DFT results

compound  case  functional  remark  differential reaction energy per molecule from 3.93 to 4.49 molecules/nm² (negative = favorable) [eV]  differential reaction energy per molecule from 4.49 to 5.24 molecules/nm² (negative = favorable) [eV]
bare (111)-oriented iridium surface  ordered monolayer of the phosphonic acid C11H26NO3P (R-PO(OH)2 → RPO3H* + ½ H2, R = 11-aminoundecyl)  rev-vdW-DF2  not checked against measurements; a thicker slab probably binds a little more strongly; a small difference, which magnifies errors  -2.1  -1.3